When a sheet of As4Se4BrClI2 (+2.25% uniaxial strain along a shortest lattice vector, other dimensions held) is calculated with DFT-PBE, the E_vac − E_VBM is 5.37 eV.
When rhombohedral RuNiGe4 (space group R-3m) ((10-10) biaxial strain, ε = -1%) is calculated with DFT-r2SCAN, the volume is 15.9 Å3/atom.